Calculated properties

Y2MoTe3O12 (Pnma)
functional: r2SCAN+rVV10
elastic shear modulus: 43 GPa
Young's modulus: 107 GPa

CuIn2AsTe2 (I-4m2)
functional: DFT (r2SCAN)
volume per atom: 30 Å^3/atom